{"compound": "a-InGaZnO4 (cooling rate 3 K/ps)", "system": "metal with a share of the trapped electrons at interstitial H (charge -1; with two electrons trapped on metals)", "method": "DFT-r2SCAN", "remark": "such values missed their lab check, which had only other elements; a learned potential made the glass; some sites may ionize in a larger cell; some sites aren't minima in HSE06; most sites include a lasting rearrangement of the glass; most sites are probably less stable than at charge +1", "unsigned ¹¹⁵In QCC (C_Q), avg. of 28 In sites [MHz]": 298, "¹¹⁵In nuclear quadrupole coupling constant C_Q (absolute value, minimum over 28 indium sites) [MHz]": 111, "largest absolute ¹¹⁵In quadrupole coupling constant C_Q among 28 sites where the atom is In [MHz]": 496, "1σ dispersion in the magnitude of C_Q (e²qQ/h) for ¹¹⁵In over 28 indium sites [MHz]": 93, "unsigned ¹¹⁵In QCC (C_Q), avg. of the 6 sites with In–O CN of 3 [MHz]": 308, "unsigned ¹¹⁵In QCC (C_Q), avg. of the 16 sites with In–O CN of 4 [MHz]": 320}
{"compound": "amorphous In-Zn oxide (In:Zn = 2:1)", "system": "metal with a share of the trapped electrons at interstitial H (charge -1; with two electrons trapped on metals)", "method": "HSE06 on r2SCAN geometries", "remark": "such values missed their lab check, which had only other elements; a learned potential made the glass; most sites may ionize in a larger cell; some sites aren't minima in HSE06; most sites include a lasting rearrangement of the glass; most sites are probably less stable than at charge +1", "unsigned ¹¹⁵In QCC (C_Q), avg. of 13 In sites [MHz]": 236, "¹¹⁵In nuclear quadrupole coupling constant C_Q (absolute value, minimum over 13 indium sites) [MHz]": 86, "largest absolute ¹¹⁵In quadrupole coupling constant C_Q among 13 sites where the atom is In [MHz]": 460, "1σ dispersion in the magnitude of C_Q (e²qQ/h) for ¹¹⁵In over 13 indium sites [MHz]": 109, "unsigned ¹¹⁵In QCC (C_Q), avg. of the 3 sites with In–O CN of 3 [MHz]": 258, "unsigned ¹¹⁵In QCC (C_Q), avg. of the 6 sites with In–O CN of 4 [MHz]": 289}
{"compound": "amorphous oxide with a metal composition of In:Ga:Zn = 3:1:2", "system": "metal with a share of the trapped electrons at an O vacancy (charge 0)", "method": "HSE06 on r2SCAN geometries", "remark": "such values missed their lab check, which had only other elements; a learned potential made the glass; some sites may ionize in a larger cell; some sites include a lasting rearrangement of the glass", "unsigned ¹¹⁵In QCC (C_Q), avg. of 21 In sites [MHz]": 255, "¹¹⁵In nuclear quadrupole coupling constant C_Q (absolute value, minimum over 21 indium sites) [MHz]": 104, "largest absolute ¹¹⁵In quadrupole coupling constant C_Q among 21 sites where the atom is In [MHz]": 593, "1σ dispersion in the magnitude of C_Q (e²qQ/h) for ¹¹⁵In over 21 indium sites [MHz]": 124, "unsigned ¹¹⁵In QCC (C_Q), avg. of the 5 sites with In–O CN of 3 [MHz]": 353, "unsigned ¹¹⁵In QCC (C_Q), avg. of the 9 sites with In–O CN of 4 [MHz]": 274}
{"compound": "In2O3 (amorphous)", "system": "metal with a share of the trapped electrons at an O vacancy holding one H (charge -1; with two electrons trapped on metals)", "method": "DFT-r2SCAN", "remark": "such values missed their lab check, which had only other elements; a learned potential made the glass; most sites may ionize in a larger cell; some sites include a lasting rearrangement of the glass; most sites are probably less stable than at charge +1", "unsigned ¹¹⁵In QCC (C_Q), avg. of 5 In sites [MHz]": 241, "¹¹⁵In nuclear quadrupole coupling constant C_Q (absolute value, minimum over 5 indium sites) [MHz]": 157, "largest absolute ¹¹⁵In quadrupole coupling constant C_Q among 5 sites where the atom is In [MHz]": 376, "1σ dispersion in the magnitude of C_Q (e²qQ/h) for ¹¹⁵In over 5 indium sites [MHz]": 82}
{"compound": "amorphous In-Ga-Zn oxide (In:Ga:Zn = 1:3:2)", "system": "nearest metal to an H on metal at interstitial H (charge -1)", "method": "DFT-r2SCAN", "remark": "such values missed their lab check, which had only other elements; a learned potential made the glass; some sites include a lasting rearrangement of the glass; most sites probably have a lower form", "unsigned ¹¹⁵In QCC (C_Q), avg. of 4 In sites [MHz]": 257, "¹¹⁵In nuclear quadrupole coupling constant C_Q (absolute value, minimum over 4 indium sites) [MHz]": 79, "largest absolute ¹¹⁵In quadrupole coupling constant C_Q among 4 sites where the atom is In [MHz]": 380, "1σ dispersion in the magnitude of C_Q (e²qQ/h) for ¹¹⁵In over 4 indium sites [MHz]": 130}
{"compound": "amorphous In-Ga oxide (In:Ga = 1:5)", "system": "metal with a share of the trapped electrons at an O vacancy (charge 0)", "method": "DFT-r2SCAN", "remark": "such values missed their lab check, which had only other elements; a learned potential made the glass", "unsigned ¹¹⁵In QCC (C_Q), avg. of 4 In sites [MHz]": 230, "¹¹⁵In nuclear quadrupole coupling constant C_Q (absolute value, minimum over 4 indium sites) [MHz]": 185, "largest absolute ¹¹⁵In quadrupole coupling constant C_Q among 4 sites where the atom is In [MHz]": 259, "1σ dispersion in the magnitude of C_Q (e²qQ/h) for ¹¹⁵In over 4 indium sites [MHz]": 33}
{"compound": "amorphous oxide with a metal composition of In:Ga:Zn = 2:1:1", "system": "metal with a share of the trapped electrons at an O vacancy (charge 0)", "method": "HSE06 on r2SCAN geometries", "remark": "such values missed their lab check, which had only other elements; a learned potential made the glass; some sites may ionize in a larger cell; some sites include a lasting rearrangement of the glass", "unsigned ¹¹⁵In QCC (C_Q), avg. of the 8 sites with In–O CN of 5 [MHz]": 229}
{"compound": "amorphous In-Zn oxide (In:Zn = 1:1)", "system": "metal with a share of the trapped electrons at interstitial H (charge -1; with two electrons trapped on metals)", "method": "HSE06 on r2SCAN geometries", "remark": "such values missed their lab check, which had only other elements; a learned potential made the glass; most sites may ionize in a larger cell; some sites aren't minima in HSE06; most sites include a lasting rearrangement of the glass; most sites are probably less stable than at charge +1", "unsigned ¹¹⁵In QCC (C_Q), avg. of 21 In sites [MHz]": 278, "¹¹⁵In nuclear quadrupole coupling constant C_Q (absolute value, minimum over 21 indium sites) [MHz]": 110, "largest absolute ¹¹⁵In quadrupole coupling constant C_Q among 21 sites where the atom is In [MHz]": 457, "1σ dispersion in the magnitude of C_Q (e²qQ/h) for ¹¹⁵In over 21 indium sites [MHz]": 94, "unsigned ¹¹⁵In QCC (C_Q), avg. of the 6 sites with In–O CN of 3 [MHz]": 343, "unsigned ¹¹⁵In QCC (C_Q), avg. of the 10 sites with In–O CN of 4 [MHz]": 265}
{"compound": "amorphous oxide with a metal composition of In:Ga:Zn = 1:1:2", "system": "metal with a share of the trapped electrons at an O vacancy (charge 0)", "method": "DFT-r2SCAN", "remark": "such values missed their lab check, which had only other elements; a learned potential made the glass; some sites may ionize in a larger cell; some sites aren't minima in HSE06; some sites include a lasting rearrangement of the glass", "unsigned ¹¹⁵In QCC (C_Q), avg. of 12 In sites [MHz]": 297, "¹¹⁵In nuclear quadrupole coupling constant C_Q (absolute value, minimum over 12 indium sites) [MHz]": 92, "largest absolute ¹¹⁵In quadrupole coupling constant C_Q among 12 sites where the atom is In [MHz]": 429, "1σ dispersion in the magnitude of C_Q (e²qQ/h) for ¹¹⁵In over 12 indium sites [MHz]": 91}
{"compound": "amorphous In-Ga-Zn oxide (In:Ga:Zn = 3:1:1)", "system": "nearest metal to an H on metal at an O vacancy holding one H (charge +1)", "method": "DFT-r2SCAN", "remark": "such values missed their lab check, which had only other elements; a learned potential made the glass; some sites include a lasting rearrangement of the glass", "unsigned ¹¹⁵In QCC (C_Q), avg. of 5 In sites [MHz]": 223, "¹¹⁵In nuclear quadrupole coupling constant C_Q (absolute value, minimum over 5 indium sites) [MHz]": 118, "largest absolute ¹¹⁵In quadrupole coupling constant C_Q among 5 sites where the atom is In [MHz]": 360, "1σ dispersion in the magnitude of C_Q (e²qQ/h) for ¹¹⁵In over 5 indium sites [MHz]": 115}
{"compound": "amorphous oxide with a metal composition of In:Ga:Zn = 5:1:3", "system": "metal with a share of the trapped electrons at an O vacancy (charge 0)", "method": "LAK on r2SCAN geometries", "remark": "such values missed their lab check, which had only other elements; a learned potential made the glass; some sites may ionize in a larger cell; some sites aren't minima in HSE06", "unsigned ¹¹⁵In QCC (C_Q), avg. of 16 In sites [MHz]": 218, "¹¹⁵In nuclear quadrupole coupling constant C_Q (absolute value, minimum over 16 indium sites) [MHz]": 92, "largest absolute ¹¹⁵In quadrupole coupling constant C_Q among 16 sites where the atom is In [MHz]": 387, "1σ dispersion in the magnitude of C_Q (e²qQ/h) for ¹¹⁵In over 16 indium sites [MHz]": 81, "unsigned ¹¹⁵In QCC (C_Q), avg. of the 4 sites with In–O CN of 3 [MHz]": 268, "unsigned ¹¹⁵In QCC (C_Q), avg. of the 6 sites with In–O CN of 4 [MHz]": 224}
{"compound": "amorphous In-Ga-O with In:Ga = 1:1", "system": "nearest metal to an H on metal at interstitial H (charge -1)", "method": "DFT-r2SCAN", "remark": "such values missed their lab check, which had only other elements; a learned potential made the glass; some sites include a lasting rearrangement of the glass; most sites probably have a lower form", "unsigned ¹¹⁵In QCC (C_Q), avg. of 6 In sites [MHz]": 265, "¹¹⁵In nuclear quadrupole coupling constant C_Q (absolute value, minimum over 6 indium sites) [MHz]": 174, "largest absolute ¹¹⁵In quadrupole coupling constant C_Q among 6 sites where the atom is In [MHz]": 406, "1σ dispersion in the magnitude of C_Q (e²qQ/h) for ¹¹⁵In over 6 indium sites [MHz]": 93}
{"compound": "amorphous oxide with a metal composition of In:Ga:Zn = 5:1:6", "system": "metal with a share of the trapped electrons at an O vacancy holding one H (charge -1; with two electrons trapped on metals)", "method": "DFT-r2SCAN", "remark": "such values missed their lab check, which had only other elements; a learned potential made the glass; most sites may ionize in a larger cell; some sites aren't minima in HSE06; some sites include a lasting rearrangement of the glass; most sites are probably less stable than at charge +1", "unsigned ¹¹⁵In QCC (C_Q), avg. of 14 In sites [MHz]": 249, "¹¹⁵In nuclear quadrupole coupling constant C_Q (absolute value, minimum over 14 indium sites) [MHz]": 88, "largest absolute ¹¹⁵In quadrupole coupling constant C_Q among 14 sites where the atom is In [MHz]": 372, "1σ dispersion in the magnitude of C_Q (e²qQ/h) for ¹¹⁵In over 14 indium sites [MHz]": 83, "unsigned ¹¹⁵In QCC (C_Q), avg. of the 4 sites with In–O CN of 3 [MHz]": 300, "size of the quadrupole coupling C_Q of ¹¹⁵In (mean over the 4 sites where it's bonded to 3 O and 1 H) [MHz]": 297}
{"compound": "amorphous oxide with a metal composition of In:Ga:Zn = 4:2:3", "system": "nearest metal to an H on metal at an O vacancy holding one H (charge +1)", "method": "DFT-r2SCAN", "remark": "such values missed their lab check, which had only other elements; a learned potential made the glass", "unsigned ¹¹⁵In QCC (C_Q), avg. of 7 In sites [MHz]": 192, "¹¹⁵In nuclear quadrupole coupling constant C_Q (absolute value, minimum over 7 indium sites) [MHz]": 154, "largest absolute ¹¹⁵In quadrupole coupling constant C_Q among 7 sites where the atom is In [MHz]": 240, "1σ dispersion in the magnitude of C_Q (e²qQ/h) for ¹¹⁵In over 7 indium sites [MHz]": 38, "size of the quadrupole coupling C_Q of ¹¹⁵In (mean over the 4 sites where it's bonded to 4 O and 1 H) [MHz]": 193, "size of the quadrupole coupling C_Q of ¹¹⁵In (mean over the 3 sites where it's bonded to 5 O and 1 H) [MHz]": 192}
{"compound": "amorphous In-Ga-Zn oxide (In:Ga:Zn = 4:1:1)", "system": "nearest metal to an H on metal at an O vacancy holding two H (charge 0)", "method": "HSE06 on r2SCAN geometries", "remark": "such values missed their lab check, which had only other elements; a learned potential made the glass; most sites include a lasting rearrangement of the glass", "unsigned ¹¹⁵In QCC (C_Q), avg. of 5 In sites [MHz]": 204, "¹¹⁵In nuclear quadrupole coupling constant C_Q (absolute value, minimum over 5 indium sites) [MHz]": 78, "largest absolute ¹¹⁵In quadrupole coupling constant C_Q among 5 sites where the atom is In [MHz]": 270, "1σ dispersion in the magnitude of C_Q (e²qQ/h) for ¹¹⁵In over 5 indium sites [MHz]": 74}
{"compound": "amorphous In-Ga-Zn oxide (In:Ga:Zn = 10:1:1)", "system": "nearest metal to an H on metal at an O vacancy holding two H (charge 0)", "method": "HSE06 on r2SCAN geometries", "remark": "such values missed their lab check, which had only other elements; a learned potential made the glass", "unsigned ¹¹⁵In QCC (C_Q), avg. of 7 In sites [MHz]": 199, "¹¹⁵In nuclear quadrupole coupling constant C_Q (absolute value, minimum over 7 indium sites) [MHz]": 82, "largest absolute ¹¹⁵In quadrupole coupling constant C_Q among 7 sites where the atom is In [MHz]": 323, "1σ dispersion in the magnitude of C_Q (e²qQ/h) for ¹¹⁵In over 7 indium sites [MHz]": 88}